According to r2SCAN, CsCl-type uranium arsenide has a Debye temperature from elastic constants of 214.0 K.
According to r2SCAN, RhInCu2 (Pmm2) (on the lattice of RhAgCu2) has a Debye temperature from elastic constants of 342.1 K.